DFT results

At the GGA-PBEsol level, a periodically ordered alloy containing 1 Ga_Al per 8 Al lattice sites in AlN (aluminium nitride) (space group P6_3mc) (wurtzite-type, uncharged Al7GaN8 cell in space group P3m1, [0001] tensile loading with all other stresses relaxed to zero) shows a σ_true at 1% tensile strain of 3.25 GPa, a σ_true at 2.5% tensile strain of 8.31 GPa, a σ_true at 5% tensile strain of 16.8 GPa, a σ_true at 7.5% tensile strain of 24.8 GPa, a σ_true at 10% tensile strain of 31.8 GPa and a σ_true at 12.5% tensile strain of 37.1 GPa.